Calculated properties

Formula, Space group, System, Functional, Remark, ΔE relative to Pa-3 [meV/atom]
HfO2, Pbcn, -, PET-OMAD-S (machine-learned potential), -, -109.7
t-PtBi2, -, -, DFT (r2SCAN), doubtful: it includes the strain energy of another functional's geometry, 55.57
MgF2, Imma, relaxed from Imma, DFT (PBE), -, 27.69
fluorite RuO2, -, -, WC, doubtful: it includes the strain energy of another functional's geometry, 121.4